Calculated properties

- InAl4P4As (R3m), (11-20) surface, 7.9 Å film: HISS computed direct gap Eg,dir 2.542 eV
- Ca6Mg5Al (Immm, No. 71): PET-MAD-S 1.6 (machine-learned potential) (remark: without LO-TO splitting) highest Γ-point phonon frequency 213 1/cm
- Nb2VAu2 (I4/mmm, No. 139), Mo substitutional on vanadium, 1 in 5: DFT-HSE06 energy of substitution -0.19 eV
- MnCo2Ga8 (Cmmm): DFT-PBEsol bulk elastic modulus 108 GPa
- Y2CrMoCSi2 (Cm): DFT-PBEsol atomic volume 16.3 Å³/atom
- Hf6P3Se4S2 (C2/m, No. 12): r2SCAN+D3(BJ) formation energy per atom -1.57 eV per atom
- Al2BP3 (Cm), neutral B vacancy (site 2 of 2), 72-atom cell: DFT-HSE06 (remark: doubtful: the moment doesn't fit the electron count, so bands are partly filled on this k-mesh) computed maximum gap around the Fermi energy 0.806 eV, computed ε(lowest unoccupied) − ε(highest occupied) 0.000 eV, total magnetic moment per cell 1.5 Bohr magnetons, largest local spin magnetic moment μ_spin 0.276 Bohr magnetons
- KNa2LaCl6 (R3, No. 146), Pb substitutional on Na (site 1 of 2), 1 in 6: DFT-PBEsol energy of substitution 3.46 eV
- Sc2Sn3Bi (I41/amd, No. 141), Sb substitutional on Sn (next to 2 Bi, 6 Sc and 4 Sn), 1 in 12: r2SCAN+rVV10+SOC (remark: doubtful: it includes the strain energy of another functional's geometry) energy of substitution -0.18 eV
- Sc2TiZn3 (P4/mmm), (110) surface, 6.9 Å film: HSEsol computed band-gap energy 0.00 eV
- CrRh5 (P-62m, No. 189): MACE-MPA-0 (machine-learned potential) wavenumber of the lowest-lying optical phonon at the Brillouin zone centre (negative if imaginary) 144.6 1/cm
- MnSnSb2O8(010) surface (Cmmm, No. 65), 3.4 Å film: DFT-PBEsol (remark: not the ground state) surface energy per unit area 0.74 J/m2